{"formula": "reaction Ir(EtCp)(chd)* → Ir(chd)* + (EtCp)* on Ir(111) precovered with 5.6 NH per nm²", "case": "1.61 nm² cell, chd: 1,3-cyclohexadiene", "xc": "r2SCAN+rVV10//rev-vdW-DF2", "remark": "the same calculation in rev-vdW-DF2 missed its lab check on clean surfaces' barriers; counts from the reactant's rearranged layer; the top may be too high, as its layer is in a higher form than the reactant's; the search may have missed a lower arrangement of the layer; the path may rise further; only an estimate, as no saddle converged", "transition-state energy relative to the gas-phase reactant [eV]": 0.60}
{"formula": "gaseous Co(vtms)(CO)2(NO)", "case": "name: dicarbonyl(nitrosyl)(vinyltrimethylsilane)cobalt", "xc": "G0W0@ωB97X-D3(BJ)//ωB97X-D3(BJ)", "remark": "not checked against measurements; spin-contaminated", "electron binding energy of occupied level 31, numbered downward from the highest with degenerate levels taken together [eV]": 16.4, "electron binding energy of occupied level 32, numbered downward from the highest with degenerate levels taken together [eV]": 16.5, "electron binding energy of occupied level 33, numbered downward from the highest with degenerate levels taken together [eV]": 17.0, "electron binding energy of occupied level 34, numbered downward from the highest with degenerate levels taken together [eV]": 19.1, "electron binding energy of occupied level 35, numbered downward from the highest with degenerate levels taken together [eV]": 19.4, "electron binding energy of occupied level 36, numbered downward from the highest with degenerate levels taken together [eV]": 20.5}
{"formula": "the reaction Ti(N(CH3)2)3(Cp)* → Ti(cyclo[CCHCHCHCH])(N(CH3)2)3* + H* on Si/Ti-terminated C54-TiSi2(131) (axes a < b < c)", "xc": "RPBE//rev-vdW-DF2", "remark": "an adsorbate's ring lies on the surface, and has nearly left its metal; the barrier may be too low, as DFT didn't follow the whole path; the reactant is unbound in this method, so this means little", "barrier height from the adsorbed reactant to the transition state [eV]": 0.19}
{"formula": "Co", "sg": "P63/mmc", "case": "cleavage through a sheet of Ca on Co sites in the (0001) plane, 4.78 Ca per nm² or 1 per 4 primitive cells of the plane, neutral cell, cut between atomic planes 1.98 Å apart", "xc": "RPBE on rescaled PBEsol geometries", "remark": "not checked against measurements", "relaxed work of separation W_sep (both surfaces combined) [J/m²]": 1.104}
{"formula": "gaseous MgBr2", "case": "name: magnesium dibromide", "xc": "binary-encounter-Bethe (BEB) theory on G0W0 levels//ωB97X-D3(BJ)", "remark": "not checked against measurements", "Maxwellian-averaged ionization rate coefficient at an electron temperature of 2 eV [m³/s]": 4e-16, "Maxwellian-averaged ionization rate coefficient at an electron temperature of 3 eV [m³/s]": 3.4e-15, "Maxwellian-averaged ionization rate coefficient at an electron temperature of 5 eV [m³/s]": 2.1e-14, "Maxwellian-averaged ionization rate coefficient at an electron temperature of 10 eV [m³/s]": 9.7e-14}
{"formula": "the gas-phase dissociative electron attachment e⁻ + Ti(OMe)4(AsH3) → Ti(OMe)3(AsH3) + OCH3⁻", "xc": "r2SCAN-D4//ωB97X-D3(BJ)", "remark": "not checked against measurements", "0 K thermochemical limit for the reaction [eV]": 2.80}
{"formula": "a-InGaZnO (In:Ga:Zn = 4:1:1)", "case": "O atom (bonded to 3 In; 2.29 Å from the defect) at an O vacancy with one H 2.9 Å away (charge -1; as H on metal; the missing O was bonded to 3 In and 1 Zn; the metals nearest to the vacant site are In at 1.9 Å, In at 2.1 Å, Zn at 2.2 Å, In at 2.2 Å and In at 3.6 Å)", "xc": "r²SCAN", "remark": "such values missed their lab check; a learned potential made the glass; it may ionize in a larger cell; metals trap two of the electrons, and in HSE06 such forms are almost never as stable as charge +1", "C_Q (e²qQ/h) of ¹⁷O [MHz]": 3.69, "ηQ": 0.53}
{"formula": "tetragonal Ru₂Al₃", "sg": "No. 139", "case": "V_Ru–B complex, 4 Ru and 1 Al neighbouring B, after migration of one Al from its own sublattice to that of Ru, energy to create the vacancy included, B supplied by B₂H₆ liberating H₂, Ru removed to a pure Ru reservoir", "xc": "r2SCAN+rVV10 on rescaled r2SCAN geometries", "remark": "not checked against measurements", "solution energy without ZPE correction [eV]": 2.40, "ZPE-corrected solution energy (ZPE from r2SCAN) [eV]": 2.05}
{"formula": "α-cristobalite SiO2(101) with 4.9 single silanols per nm²", "case": "C atom (in C7H17HfN2O2; bonded to 3 H and N; one of 2 alike) of the adsorbed product of the step O-Hf(NEtMe)3* + HCOOH → O-Hf(NEtMe)2(O2CH)* + HNEtMe (earlier: Hf(NEtMe)4 binds at O-H and loses NEtMe as HNEtMe), coverage 0.61 per nm²", "xc": "PBEsol ΔSCF on r2SCAN+rVV10 geometries", "remark": "not checked against measurements; the product may have lower forms", "core-level C 1s binding-energy shift relative to C bonded to 3 H and N in gaseous Hf(NEtMe)4, a mean over 4 such atoms [eV]": -0.02}
{"formula": "a-InGaZnO (In:Ga:Zn = 1:3:2)", "case": "Ga atom (bonded to 6 O; to 5 O without the defect; 2.40 Å from the defect) at interstitial H (charge -1; as a hydroxyl; nearest metals Ga at 2.4 Å, Zn at 2.5 Å, In at 2.6 Å, Zn at 2.8 Å and Zn at 2.8 Å)", "xc": "HSE06 on r2SCAN geometries", "remark": "such values missed their lab check; a learned potential made the glass; metals trap two of the electrons, and in HSE06 such forms are almost never as stable as charge +1", "⁷¹Ga C_Q [MHz]": -13.2}
{"formula": "wet-etch acid hydrolysis of the Si-O bond of Si(CH₂CH₂CF₃)(OH)₂-OSiH₃ by H₃O⁺ in water (cluster model of a low-κ film or silane monolayer)", "case": "3 added explicit waters, c(etchant) = 1 mol/L, along the associative path", "xc": "ωB97M-V/C-PCM//B3LYP-D4", "remark": "this method missed its lab check; the change with temperature is unreliable; probably too high, as the hydronium must stay beside the bond", "log10(k_Eyring/s⁻¹) per bond at 80 °C with 1 mol/L etchant": -4.2, "log10(k_Eyring/s⁻¹) per bond at 160 °C with 1 mol/L etchant": -3.1}
{"formula": "rhombohedral germanium monotelluride (GeTe)", "sg": "No. 160", "case": "polar rhombohedral, pulled along [101̄1̄], all other stress components relaxed to zero", "xc": "r²SCAN", "Ge-Te bond length (most elongated bond of this type) under a tensile strain of 0% [Å]": 3.297, "Ge-Te bond length (most elongated bond of this type) under a tensile strain of 1% [Å]": 3.340, "Ge-Te bond length (most elongated bond of this type) under a tensile strain of 2.5% [Å]": 3.404, "Ge-Te bond length (most elongated bond of this type) under a tensile strain of 5% [Å]": 3.511, "Ge-Te bond length (most elongated bond of this type) under a tensile strain of 5.6% [Å]": 3.534, "Ge-Te bond length (most elongated bond of this type) under a tensile strain of 6.2% [Å]": 3.559}
{"formula": "hexagonal zirconium (Zr)", "sg": "No. 194", "case": "fluorine interstitial at the I2 intrinsic stacking fault on the (0001) plane", "xc": "r²SCAN", "nearest-neighbour distance of F at the lowest-energy site in the fault [Å]": 2.369, "nearest-neighbor distance of F far from the fault [Å]": 2.358, "relaxation volume Ω_rel in the bulk-like region distant from the fault [Å³]": 6.0}
{"formula": "bare wurtzite ZnO(10-10)", "case": "reaction GaMe3 → GaMe2* + Me* (dissociative adsorption), 1.34 nm² cell", "xc": "rev-vdW-DF2//r2SCAN+rVV10", "remark": "not checked against measurements", "ΔE_ads before reaction (negative if bound) [eV]": -1.48, "energy change on going from the separated reactants to the product [eV]": -1.55}
{"formula": "single Pb atom on freestanding 1H-MoTe₂ monolayer with an Te divacancy formed by removing the top and bottom Te atoms of one column", "xc": "RPBE on r2SCAN+rVV10 geometries", "remark": "not checked against measurements; leaving the opening costs more", "barrier to cross the sheet from its landing position [eV]": 1.24}
{"formula": "an intermediate of the gas-phase ligand exchange Sc(N(CH3)2)3 + AlCl3 → Sc(N(CH3)2)2Cl + Al(N(CH3)2)Cl2", "case": "singlet, with both the old and the new bonds", "xc": "ωB97M-V//ωB97X-D3(BJ)", "remark": "not checked against measurements", "relative enthalpy at 298 K (vs. separated reactants) [kJ/mol]": -273.1}
{"formula": "amorphous InZnO_x (In/Zn = 1/5)", "case": "O atom (neighbours Zn at 1.96 Å (which has 4 O), Zn at 1.97 Å (4 O), Zn at 2.02 Å (5 O), In at 2.14 Å (6 O)), non-defective cell, melt-quench realization 5, spectrum broadened by 1 eV, photon energies calibrated using the experimental ZnO peak", "xc": "r2SCAN with half a core hole", "remark": "not checked against measurements; a learned potential made the glass", "oxygen K-edge photoabsorption cross section at peak 1 of 3 [Mb]": 0.97, "O K-edge XANES peak height (absolute cross section, 2nd of 3 peaks) [Mb]": 1.17, "absolute height of the 3rd of 3 oxygen K-edge absorption peaks [Mb]": 0.47}
{"formula": "gaseous CoH2Cl", "case": "name: chlorodihydridocobalt", "xc": "G0W0@ωB97X-D3(BJ)//ωB97X-D3(BJ)", "remark": "not checked against measurements; a ground state's spin is unsure; a species has a lower, rearranged form", "electron binding energy of occupied level 1, numbered downward from the highest with degenerate levels taken together [eV]": 10.1, "electron binding energy of occupied level 2, numbered downward from the highest with degenerate levels taken together [eV]": 10.2, "electron binding energy of occupied level 3, numbered downward from the highest with degenerate levels taken together [eV]": 11.8, "electron binding energy of occupied level 4, numbered downward from the highest with degenerate levels taken together [eV]": 11.9, "electron binding energy of occupied level 5, numbered downward from the highest with degenerate levels taken together [eV]": 12.0, "electron binding energy of occupied level 6, numbered downward from the highest with degenerate levels taken together [eV]": 12.6}
{"formula": "the gas-phase dissociation Mn(OH)(hfac) → Mn(OH) + hfac", "case": "hfac: hexafluoroacetylacetonato", "xc": "ωB97M-V//ωB97X-D3(BJ)", "remark": "not checked against measurements", "bond dissociation energy at 0 K [eV]": 4.73}
{"formula": "gas-phase dissociation NbF4(OiPr) → NbF4 + OiPr", "xc": "B2GP-PLYP-D3(BJ)//ωB97X-D3(BJ)", "remark": "not checked against measurements", "bond dissociation energy at 0 K [eV]": 4.21}
{"formula": "a-InGaZnO (In:Ga:Zn = 2:1:3)", "case": "O atom (of those within 4 Å) whose 1s level changes most at an O vacancy (charge 0)", "xc": "HSE06 on r2SCAN geometries", "remark": "such values missed their lab check; a learned potential made the glass; some sites may ionize in a larger cell; some sites include a lasting rearrangement of the glass", "average magnitude of C_Q = e²qQ/h for ¹⁷O across 27 sites [MHz]": 3.22, "minimum magnitude of the ¹⁷O quadrupolar coupling constant C_Q over 27 sites [MHz]": 1.69, "largest absolute ¹⁷O quadrupole coupling constant C_Q among 27 sites [MHz]": 5.84, "1σ width of the distribution of oxygen-17 quadrupolar coupling (C_Q) magnitudes over 27 sites [MHz]": 1.28, "¹⁷O NMR quadrupolar coupling magnitude abs(C_Q), averaged over the 3 sites with 2 O–In and 1 O–Ga bonds each [MHz]": 4.05, "¹⁷O NMR quadrupolar coupling magnitude abs(C_Q), averaged over the 4 sites with 2 O–In and 2 O–Zn bonds each [MHz]": 2.76}
{"formula": "the reaction cyclo[C(CH3)(SiCl)CHCHCHCH]* → cyclo[C(CH3)(Si)CHCHCHCH]* + Cl* on Si-terminated ZrSi2(021) (axes c < a < b)", "xc": "harmonic transition-state theory on optB88-vdW//rev-vdW-DF2", "remark": "the same calculation in rev-vdW-DF2 missed its lab check on barriers", "log10 kf(200 °C) in s⁻¹": 10.5, "log10 kf(300 °C) in s⁻¹": 11.1, "log10 kf(400 °C) in s⁻¹": 11.5, "log10(k_rev/s⁻¹) at 300 °C, per site at unit coverages": 2.6}
{"formula": "amorphous In-Ga-Zn oxide (In:Ga:Zn = 3:1:2)", "case": "O atom (bonded to 3 In and 1 Zn; 3.99 Å from the defect) at an O vacancy holding two H (charge +2; as one H on metal and a hydroxyl; the missing O was bonded to 1 In and 2 Zn; nearest metals Zn at 1.9 Å, Zn at 2.0 Å, In at 2.1 Å, In at 3.3 Å and Ga at 3.4 Å)", "xc": "HSE06 on r2SCAN geometries", "remark": "such values missed their lab check; a learned potential made the glass", "C_Q (e²qQ/h) of ¹⁷O [MHz]": 0.85}
{"formula": "Al(CH3)3 adsorbed on Al/Sc-terminated Al3Sc(111) precovered with 2.5 (MeCp) per nm²", "case": "2.03 nm² of surface per periodic cell", "xc": "r2SCAN+rVV10//rev-vdW-DF2", "remark": "the same calculation in rev-vdW-DF2 missed its lab check on clean surfaces; the surface itself rearranges; may include a further rebuilding of the surface; the clean surface's cell may differ in width; it binds differently on the clean surface", "change in adsorbate binding energy from the clean surface (positive = weakened, negative = strengthened) [eV]": 0.46}
{"formula": "S vacancy near the interface of amorphous HfO₂ on monolayer MoS₂", "case": "depth 1.5 Å in the MoS₂ monolayer from interface 1, 3 Mo neighbours", "xc": "HSE06+D3(BJ)", "remark": "one site in one model; this method missed its lab check", "vertical charge transition level (+1 → 0, at the charge-+1 geometry) above the valence band edge of monolayer MoS₂ [eV]": 0.40, "structural relaxation energy after vertical charging, q = +1 to q = 0 [eV]": 0.21, "offset ΔQ of the potential energy minima in the configuration coordinate diagram, +1/0 [amu^½ Å]": 1.7}
{"formula": "one H substituting for O in amorphous In-Hf-Zn oxide (In:Hf:Zn = 3:1:2)", "case": "n-type limit (EF at the CBM), references ½O₂ and ½H₂", "xc": "DD-PBE0", "remark": "a learned potential made the glass; not checked against measurements", "site-to-site standard deviation of the formation energy in charge state +1 [eV]": 0.27}
{"formula": "tetragonal hafnium orthosilicate (HfSiO₄)", "sg": "No. 141", "case": "Cd-for-Hf substitution, using elemental reference phases for the atomic chemical potentials", "xc": "HSE06", "remark": "a hybrid suits this metal reservoir poorly; not checked against measurements", "formation energy for EF in the middle of the band gap [eV]": 8.05, "most stable charge state with the Fermi level at midgap [e]": -2, "formation energy (charge 0, Fermi level at VBM) [eV]": 13.27, "formation energy (charge -2, Fermi level at VBM) [eV]": 15.29}
{"formula": "amorphous In-Ga-Zn oxide (In:Ga:Zn = 2:1:1)", "case": "O atom (bonded to 3 In and 1 Ga; 3.39 Å from the defect) at an O vacancy (charge 0; the missing O was bonded to 1 In and 2 Ga; nearest metals In at 1.6 Å, Ga at 1.7 Å, Ga at 2.2 Å, Zn at 3.4 Å and Zn at 3.5 Å)", "xc": "LAK on r2SCAN geometries", "remark": "such values missed their lab check; a learned potential made the glass", "C_Q (e²qQ/h) of ¹⁷O [MHz]": 3.53}
{"formula": "H₂* → 2 H* on cobalt/silicon-terminated CoSi(100) precovered with 8.5 chlorine atoms per square nanometre", "case": "1.17 nm² of surface per periodic cell", "xc": "optB88-vdW//rev-vdW-DF2", "remark": "the same calculation in rev-vdW-DF2 missed its lab check on clean surfaces' barriers; the surface itself rearranges", "barrier height from the adsorbed reactant to the transition state [eV]": 0.34, "transition-state energy relative to the separately adsorbed products [eV]": 0.21, "ΔΔE_TS (covered − clean, each vs. gas phase) [eV]": 0.40}
{"formula": "excess Ni atom in non-crystalline HfAl₂O₅", "case": "charge state q = +2, electron chemical potential at midgap, average over the cells' most stable sites", "xc": "PBEsol on r2SCAN geometries", "remark": "not checked against measurements; a learned potential made the glass; the glass settled further in some cells", "solution energy with bulk nickel as the reference state [eV]": 1.93, "E_sol (ref. free Ni atom) [eV]": -3.53}
{"formula": "TaCl₅ adsorbate on a clean GaN(101̄0) substrate", "case": "adsorbed as the whole molecule, 1.01 per square nanometre", "xc": "r2SCAN+rVV10", "remark": "not checked against measurements; partly dissociated, with a bond stretched by over 18%", "ΔE_ads (negative means binding) [eV]": -4.32}
{"formula": "wurtzite AlN", "sg": "P63mc", "case": "Ni on Al's site, charge +1, spin 1, about C3v symmetry, nucleus: Al with 4 N at 1.89 Å, 5.03 Å from the atom with the most spin", "xc": "HSE06", "remark": "may be spin-contaminated; the isotropic part lacks core polarization", "isotropic hyperfine parameter a for ²⁷Al [MHz]": -1.55, "axial part b of the aluminum-27 hyperfine interaction (A∥ = A_iso + 2b) [MHz]": 0.04}